DFT results

Ta4Rh5In (110) surface (P4/mmm, tetragonal), 4.1 Å thick film by r²SCAN+rVV10+SOC -> electronic density of states near the Fermi level (within about 0.2 eV) 0.761 states/eV per atom
Ti4AuC2Sb (P-6m2, hexagonal) by MVS -> electronic density of states near the Fermi level (within about 0.2 eV) 0.594 states/eV per atom
VNiGa (P-6m2, hexagonal) by HSE03 -> electronic density of states near the Fermi level (within about 0.2 eV) 0.521 states/eV per atom, Fermi-surface average of vF 1.671 10⁵ m/s
Ti3Ru2Pt (P4/mmm), (110) surface, 6.6 Å film by vdW-DF2 -> electronic density of states near the Fermi level (within about 0.2 eV) 0.707 states/eV per atom
Zr2Ni4ZnAl (11-20) surface (P-3m1, trigonal), 10.1 Å thick film by DFT-LDA -> electronic density of states near the Fermi level (within about 0.2 eV) 0.718 states/eV per atom
PtNi2Ga (100) surface (I-4m2, tetragonal), 7.5 Å thick film by DFT (PBEsol) -> electronic density of states near the Fermi level (within about 0.2 eV) 1.279 states/eV per atom
Zr8Sn, (110) film, t_film ≈ 14 Å, surface ∥ parent {100}_cubic, outermost Zr → Sc by r2SCAN meta-GGA -> electronic density of states near the Fermi level (within about 0.2 eV) 1.416 states/eV per atom
V2Fe (11-20) surface (P-3m1, trigonal), 8.1 Å thick film by HISS -> electronic density of states near the Fermi level (within about 0.2 eV) 0.446 states/eV per atom